First-principles data

At the r²SCAN level, Be2CdZnTe4 (space group I-4, No. 82) shows a mean electron effective mass of 0.35 m_e.
According to r²SCAN, BiNbO4 (space group P2/c, No. 13) has a mean electron effective mass of 1.30 m_e.
According to HSE, In3Al2As3P2 (space group Cm, No. 8) has a mean electron effective mass of 0.10 m_e.
According to DFT-LDA, BaSiF6 (space group Fm-3m, No. 225) has a mean electron effective mass of 0.61 m_e.
According to r²SCAN+D3(BJ)-ATM, Ba3Lu2O6 (space group I4/mmm, No. 139) has a mean electron effective mass of 1.13 m_e.
At the r²SCAN+D3(BJ) level, Li2TeI3Br3 (space group Cm) (remark: doubtful) shows a mean electron effective mass of 0.84 m_e.
According to GGA-PBEsol, ScTaN2O (space group Fmm2, No. 42) has a mean electron effective mass of 0.64 m_e.
According to mBJ, SnGeSe4 (space group C2/m, No. 12) (remark: doubtful) has a mean electron effective mass of 0.41 m_e.